DFT (r2SCAN) gives a (10-10)-oriented Br6CrLiRb2 surface in P-3m1 (18.9 Å thick layer) a total magnetic moment per atom of 0.3 μB per atom.
DFT (PBEsol) predicts that CoPd3Si4Zr2 in C222 has a total magnetic moment per atom of 0.1 μB per atom.
DFT-LDA predicts that a (110) slab of tetrataenite (FeNi) (8.7 Å thick layer) has a total magnetic moment per atom of 1.7 μB per atom.
DFT (r2SCAN) gives a (11-20) slab of chromium aluminum carbide (Cr2AlC) in R-3m (8.4 Å thick layer) a total magnetic moment per atom of 0.7 μB per atom.
N12 predicts that Co5Pt2 in C2/m has a total magnetic moment per atom of 1.3 μB per atom.
hybrid DFT (HSE06) predicts that a (100)-oriented MnPt2Ta surface in I4/mmm (5.8 Å thick layer) has a total magnetic moment per atom of 0.8 μB per atom.
rVV10 predicts that a 2D slab of MnS6Te2 in C2/m (N = 2 layers) has a total magnetic moment per atom of 0.3 μB per atom.
HISS gives a (010) thin film of Ni2Pt (approximately 11 Å thick, with Co on the outermost Ni sites) a total magnetic moment per atom of 0.9 μB per atom.
DFT (r2SCAN) gives a (101)-oriented Fe8Si surface in I4/mmm (6.2 Å thick layer) (remark: doubtful: this method may have relaxed the cell to another structure than the given one) a total magnetic moment per atom of 2.5 μB per atom.
HSE03 gives a (001)-oriented rock salt chromium mononitride surface (18.2 Å thick layer) (remark: not the ground state) a total magnetic moment per atom of 1.5 μB per atom.
DFT-LDA gives a (110)-oriented Mn3Ni5Pt2 surface in Pmmm (4.2 Å thick layer) a total magnetic moment per atom of 1.5 μB per atom.
HSE12s predicts that a (11-20)-oriented Co2Fe2Ni surface in R3m (6.2 Å thick layer) has a total magnetic moment per atom of 2.4 μB per atom.
MS1 predicts that BaCrF8Sr2 in P-1 has a total magnetic moment per atom of 0.3 μB per atom.
DFT (r2SCAN) predicts that a (10-11)-oriented Co3Ni2 surface in R-3m (8.5 Å thick layer) has a total magnetic moment per atom of 1.4 μB per atom.
hybrid DFT (HSE06) predicts that the (10-11) surface of Fe2Sb3 in R-3c (10.4 Å film) has a total magnetic moment per atom of 1.0 μB per atom.
DFT (r2SCAN) gives NbO4V in Pmc21 a total magnetic moment per atom of 0.3 μB per atom.
DFT (r2SCAN) predicts that Co3Ge3Ti2W in Amm2 has a total magnetic moment per atom of 0.2 μB per atom.
DFT (PBEsol) predicts that HfO11Sr4Ti3 in Pm has a total magnetic moment per atom of 0.1 μB per atom.
DFT (PBEsol) predicts that the (101) surface of Cu2CoBr4 in I-42m (4.9 Å film) has a total magnetic moment per atom of 0.4 μB per atom.
PBEsol+SOC gives I6MnRb2 in Fm-3m a total magnetic moment per atom of 0.4 μB per atom.
DFT (PBEsol) predicts that a (001)-oriented Al4CrHf surface in Pmma (19.7 Å thick layer) has a total magnetic moment per atom of 0.2 μB per atom.
hybrid DFT (HSE06) gives the (110) surface of AgSnCrSe3 in Cmcm (10.8 Å film) a total magnetic moment per atom of 0.5 μB per atom.
DFT (PBEsol) gives a (11-20) thin film of BaF6Mo (thickness ≈ 11 Å, indices referred to the ordered cell) a total magnetic moment per atom of 0.2 μB per atom.
DFT-LDA gives a (100)-oriented Ge3Ni2O8 surface in C2/m (9.4 Å thick layer) a total magnetic moment per atom of 0.3 μB per atom.